Computed values

| compound | symmetry | system | functional | remark | calculated bandgap [eV] | measured |
|---|---|---|---|---|---|---|
| Al3N2P | Cmc21 | - | B3PW91 | - | 3.9 | - |
| CoMn2O6 | P-31m | freestanding sheet, number of layers: 2 | HSE03 | doubtful | 2.3 | - |
| GeScTb(0 0 1) | I4/mmm | film thickness 7.7 Å | HSE12s | - | 0.0 | - |
| Co3FeN | R-3m | - | hybrid DFT (HSE06) | - | 0.0 | - |
| Ag4La5Y(1 1 0) | P4/mmm | film thickness 5.3 Å | hybrid DFT (HSE06) | - | 0.0 | - |
| C2OTi3(0 1 0) | C2/m | film thickness 13.6 Å | hybrid DFT (HSE06) | - | 0.0 | - |
| Ta6W5Ru | Immm | (001) surface, 13.6 Å film | DFT (r2SCAN) | - | 0.0 | - |
| LaMg2Pt | Cmcm | - | hybrid DFT (HSE06) | - | 0.0 | - |
| Te2As2Se | R-3m | sheet, 1 layer | HSE03 | - | 1.1 | bulk Te2As2Se (amorphous): optical gap 0.89 eV (optical absorption edge) |
| ordered SrNi2Ge0.5Si0.5(10-10) | P-3m1 | film thickness 7.0 Å | DFT (r2SCAN) | - | 0.0 | - |
| Mg3Si2 | - | (100)-oriented slab, ≈8 Å thick, Mg → In substitution at the outermost Mg sites | DFT (r2SCAN) | - | 0.0 | - |
| Ag3CuAl2 | P4mm | (110) surface, 10.7 Å film | GAM | - | 0.0 | - |
| AlGa2Sr(1 1 0) | Pnma | film thickness 9.1 Å | DFT (r2SCAN) | - | 0.0 | - |
| ordered K0.5Na0.5CuTe | P-3m1 | - | HISS | - | 2.1 | - |
| Cd3Se4Sn | I-42m | - | DFT (r2SCAN) | - | 1.2 | - |
| Sn2SeTe | I41/amd | - | DFT (r2SCAN) | - | 0.0 | - |
| BiS2Sb3Te4 | Pm | freestanding sheet, number of layers: 2 | DFT (LDA) | - | 0.4 | - |
| Al2AuGaLa(1 0 0) | Imm2 | film thickness 4.3 Å | HSE03 | - | 0.0 | - |
| Co3Fe2(0001) | R-3m | film thickness 10.1 Å | DFT-PBEsol | not the ground state | 0.0 | - |
| AuCu8Ni2 | - | (001)-oriented slab, ~11 Å thick, indexed on the ordered crystal's axes, outermost Cu replaced by Pt | hybrid DFT (HSE06) | - | 0.0 | - |
| Sb2Te2O7 | C2/m | - | evGW@r²SCAN | - | 4.4 | - |
| O3U(1 0 0) | P212121 | film thickness 5.2 Å | HISS | - | 5.0 | bulk O3U (phase not stated): band gap 2.3 eV |
| Au2HgO4 | I41/a | - | optB88-vdW | - | 0.9 | - |
| InS2Sc | P63/mmc | - | HSEsol | - | 0.9 | - |
| Pd | R-3m | (0001) surface, 4.5 Å film | WC | - | 0.0 | bulk Pd (Fm-3m): band gap 0 eV (a metal, no gap) |
| ordered Mg0.5Zn0.5SiN2 | I-4 | - | mTASK | - | 4.7 | - |
| IrLaP2Ru(1 0 0) | P4/nmm | film thickness 4.2 Å | r²SCAN+SOC | - | 0.0 | - |
| Pd4Si | - | (101) film, about 9 Å thick | HSEsol | - | 0.0 | - |
| Ba3Cu2Si4 | C2/m | - | WC | - | 0.0 | - |
| Ta3NbNi4 | I4mm | - | DFT (r2SCAN) | - | 0.0 | - |
| Mg4MnPd5(1 1 0) | P4/mmm | film thickness 8.5 Å | DFT-PBEsol | not the ground state | 0.0 | - |
| As2BaFeMn(1 0 0) | I-4m2 | film thickness 5.9 Å | hybrid DFT (HSE06) | - | 0.0 | - |